Calculated properties

We ran rVV10 on IrPt2S6 (C2/m) and found that its density of states within about 0.2 eV of the Fermi level is 0.478 states/eV per atom.

When a neutral Vac_Co center (site 2 of 2) in MoCo6Al (P-6m2) (24-atom cell) is calculated with PBEsol+DMFT, the largest lasting moment of a d shell in the paramagnet is 0.394 μB and the largest instantaneous moment of a d shell is 1.785 μB.

We ran LDA on S substituting for C in V2AlC MAX phase (P63/mmc) (1 in 8) (remark: doubtful: it includes the strain energy of another functional's geometry) and found that its substitution energy is 0.97 eV.

We ran r2SCAN+SOC on the (0 0 1) face of LaSn (Cmcm) (6.6 Å film) (remark: doubtful: it includes the strain energy of another functional's geometry) and found that its surface energy is 0.86 J/m².